Within PET-OMat-S (machine-learned potential), AlCo2Cr (I4/mmm) is found to have a mean atomic volume of 11.6 Å3/atom. Within PBEsol, Mg4GeS2O3 (Cm) is found to have a mean atomic volume of 14.8 Å3/atom. Within PBEsol, Mo2ZrHfN4 (P2/m) is found to have a formation energy from the elements of -1.07 eV/atom. Within HISS, In2Y2BN5 (R-3m) is found to have an average electron effective mass of 0.24 mₑ. CdZn3Be2S4Te2 (P1) was studied in r²SCAN (remark: doubtful), where its directional harmonic mean hole mass ⟨1/mh*⟩⁻¹ equals 0.502 mₑ. Within PET-OMat-S (machine-learned potential), Cu3Ni2Zr (P6/mmm) is found to have a second-order elastic constant C44 of 56.37 GPa, a νH of 0.316, a longitudinal acoustic velocity (polycrystalline average) of 5.305 km/s, a transverse acoustic velocity vT in polycrystalline form of 2.751 km/s and an elastic-constant Debye temperature TD of 385.8 K. NbHfZrN3 (P3m1) was studied in PBEsol+DMFT, where its long-time d-shell moment in the paramagnet (maximum over sites) equals 0.115 μ_B, its maximum equal-time d-shell moment equals 1.606 μ_B and its quasiparticle mass enhancement equals 1.055. Within PBEsol+SOC, Ti2Si (Immm) is found to have an electronic DOS in a window of about ±0.2 eV centered on the Fermi energy of 0.745 states/eV per atom and an average band velocity magnitude at EF of 2.651 10⁵ m/s. Within LAK, CaNbOsGa (F-43m) is found to have a directional harmonic mean hole mass ⟨1/mh*⟩⁻¹ of 0.898 mₑ. Within r²SCAN, γ′-AlNi3 ((110)-plane biaxial strain: +3.6%) is found to have a ρ of 7.302 g/cm³, a nearest-neighbor distance averaged over all atoms of 2.447 angstrom, a minimum first-shell distance around Ni of 2.447 angstrom, a maximum first-shell bond length around nickel of 2.583 angstrom and an out-of-plane strain normal to (110) of -1.871 %. In the lab, unstrained AlNi3 (Pm-3m) shows a density of 7.5 g/cm³. FePdOTe (P4/nmm) (-1.5% [110] uniaxial strain) was studied in PBEsol, where its cell length a equals 3.852 angstrom, its unit-cell parameter c equals 8.308 angstrom, its ρ equals 8.244 g/cm³, its nearest-neighbor distance averaged over all atoms equals 2.310 angstrom, its minimum first-shell distance around Fe equals 1.927 angstrom and its maximum first-shell bond length around iron equals 1.927 angstrom. Na2KAs (R3m) was studied in OFR2, where its mean atomic volume equals 30.3 Å3/atom. Within PBEsol, CrCdF6 (R-3) (remark: without LO-TO splitting) is found to have an ω_max(Γ) of 615 1/cm. Within r²SCAN+D3(BJ)-ATM, AuInSb2 (P4mm) is found to have an electronic DOS in a window of about ±0.2 eV centered on the Fermi energy of 0.466 states/eV per atom. AuRhHf4 (P4/mmm) was studied in MACE-MPA-0 (machine-learned potential), where its mean atomic volume equals 19.6 Å3/atom. CdCu2O3 (Pmmn) was studied in r²SCAN, where its highest Γ-point phonon frequency of the simulation cell equals 577.0 1/cm.